r2SCAN meta-GGA predicts that an O vacancy with added 2 H near the interface of amorphous Al2O3 on amorphous In3GaZn2O8 (6.7 Å into the amorphous In3GaZn2O8 from interface 2) (remark: one site in one model; the passivant doesn't stay bonded at the defect; the defect moves or rebonds away from this site; this method missed its lab check) has an O-H bond length, charge state +4 of 0.989 Å, a ν̃_harm(O-H), charge state +4 of 3190 cm^-1, an anharmonically corrected O-H stretching frequency, q = +4 of 2813 cm^-1, a harmonic O-D bond-stretching wavenumber, charge state q = +4 of 2322 cm^-1 and an anharmonic O-deuterium stretching vibrational frequency in the +4 charge state of 2128 cm^-1. r2SCAN meta-GGA gives a near-interface oxygen vacancy with H and F added to it in the a-SiO2/a-InGaZnO4 stack (model 2) (distance from interface 1 into the amorphous InGaZnO4: 2.3 Å) (remark: one site in one model; this method missed its lab check) an O-H bond length, charge state +2 of 0.987 Å, a ν̃_harm(O-H), charge state +2 of 3304 cm^-1, an anharmonically corrected O-H stretching frequency, q = +2 of 3000 cm^-1, a harmonic O-D bond-stretching wavenumber, charge state q = +2 of 2405 cm^-1 and an anharmonic O-deuterium stretching vibrational frequency in the +2 charge state of 2246 cm^-1. r2SCAN meta-GGA predicts that an O vacancy with added H near the interface of amorphous Al2O3 on bixbyite In2O3(001) (0.0 Å into the bixbyite In2O3 from interface 1) (remark: one site in one model; the passivant doesn't stay bonded at the defect; this method missed its lab check) has an O-H bond length, charge state +3 of 0.989 Å, a ν̃_harm(O-H), charge state +3 of 3294 cm^-1, an anharmonically corrected O-H stretching frequency, q = +3 of 3010 cm^-1, a harmonic O-D bond-stretching wavenumber, charge state q = +3 of 2398 cm^-1 and an anharmonic O-deuterium stretching vibrational frequency in the +3 charge state of 2248 cm^-1. r2SCAN meta-GGA predicts that O vacancy with added H near the amorphous HfO2/amorphous In2O3 interface (distance from interface 1 into the amorphous In2O3: 6.5 Å) (remark: one site in one model; the passivant doesn't stay bonded at the defect; its depth differs with its charge; this method missed its lab check) has an O-H bond length, charge state +3 of 0.987 Å, a ν̃_harm(O-H), charge state +3 of 3344 cm^-1, an anharmonically corrected O-H stretching frequency, q = +3 of 3060 cm^-1, a harmonic O-D bond-stretching wavenumber, charge state q = +3 of 2435 cm^-1 and an anharmonic O-deuterium stretching vibrational frequency in the +3 charge state of 2286 cm^-1. r2SCAN meta-GGA gives Al on Ga's site with added H near the interface of amorphous HfO2 on amorphous InGa3Zn2O8 (3.0 Å into the amorphous InGa3Zn2O8 from interface 1) (remark: one site in one model; this method missed its lab check) an O-H bond length, charge state +1 of 0.970 Å, a ν̃_harm(O-H), charge state +1 of 3678 cm^-1, an anharmonically corrected O-H stretching frequency, q = +1 of 3493 cm^-1, a harmonic O-D bond-stretching wavenumber, charge state q = +1 of 2678 cm^-1 and an anharmonic O-deuterium stretching vibrational frequency in the +1 charge state of 2579 cm^-1. r2SCAN meta-GGA gives O vacancy with added H near the amorphous Al2O3/amorphous InGaZnO4 interface (distance from interface 1 into the amorphous InGaZnO4: 0.2 Å) (remark: one site in one model; the passivant doesn't stay bonded at the defect; its depth differs with its charge; this method missed its lab check) an O-H bond length, charge state +3 of 0.969 Å, a ν̃_harm(O-H), charge state +3 of 3671 cm^-1, an anharmonically corrected O-H stretching frequency, q = +3 of 3472 cm^-1, a harmonic O-D bond-stretching wavenumber, charge state q = +3 of 2673 cm^-1 and an anharmonic O-deuterium stretching vibrational frequency in the +3 charge state of 2567 cm^-1. r2SCAN meta-GGA gives titanium substituting for gallium together with added hydrogen near the amorphous Al2O3/amorphous InGa3Zn2O8 interface (distance from interface 1 into the amorphous InGa3Zn2O8: 2.2 Å) (remark: one site in one model; this method missed its lab check) an O-H bond length, charge state +2 of 0.993 Å, a ν̃_harm(O-H), charge state +2 of 3212 cm^-1, an anharmonically corrected O-H stretching frequency, q = +2 of 2904 cm^-1, a harmonic O-D bond-stretching wavenumber, charge state q = +2 of 2338 cm^-1 and an anharmonic O-deuterium stretching vibrational frequency in the +2 charge state of 2176 cm^-1. r2SCAN meta-GGA predicts that complex of one oxygen vacancy and 2 hydrogen atoms near the a-Al2O3/a-InGaZn4O7 interface (distance from interface 1 into the amorphous Al2O3: 0.1 Å) (remark: one site in one model; the passivant doesn't stay bonded at the defect; this method missed its lab check) has an O-H bond length, charge state +4 of 0.985 Å, a ν̃_harm(O-H), charge state +4 of 3314 cm^-1, an anharmonically corrected O-H stretching frequency, q = +4 of 2991 cm^-1, a harmonic O-D bond-stretching wavenumber, charge state q = +4 of 2413 cm^-1 and an anharmonic O-deuterium stretching vibrational frequency in the +4 charge state of 2244 cm^-1.